DFT results

At the r²SCAN level, an O vacancy with added NH near the interface of amorphous SiO2 on amorphous InGaZnO4 (model 2) (0.4 Å into the amorphous SiO2 from interface 1) (remark: one site in one model; shallow levels aren't counted) shows a stable charge state across the a-InGaZnO4 band gap of 0.00 e. At the HISS level, an O vacancy decorated with H and F near the interface of amorphous Al2O3 on amorphous InGaZnO4 (1.5 angstroms inside the InGaZnO4 (amorphous) from interface 1) (remark: one site in one model; shallow levels aren't counted) shows a stable charge state across the a-InGaZnO4 band gap of 2 e. At the r²SCAN level, V_O with added H near the a-HfO2/a-InGaZnO4 interface (5.7 angstroms inside the HfO2 (amorphous) from interface 1) (remark: one site in one model; shallow levels aren't counted; the passivant doesn't stay bonded at the defect; includes a wider rearrangement of the stack) shows a stable charge state across the a-InGaZnO4 band gap of 3 e.